DFT results

| compound | system | method | remark | mean bond distance for surface fluorine with 1 nearest-neighbour cation [Å] | mean q_Bader of surface F bound to 1 cation [e] | mean d(M–F_2c) at the surface [Å] | mean Bader charge of 2-coordinate fluorine at the surface [e] | mean d(M–O_2c) at the surface [Å] | mean Bader charge of 2-coordinate oxygen at the surface [e] |
|---|---|---|---|---|---|---|---|---|---|
| brookite TiO2(001) (Pbca, free-standing slab, 6 cation layers) | indices for (a, b, c) = (9.2, 5.4, 5.1) Å, 5 HF(ads) per 50 Å² on each side | r2SCAN+rVV10 | not checked against measurements | 1.82 | -0.67 | 1.99 | -0.73 | 1.80 | -1.03 |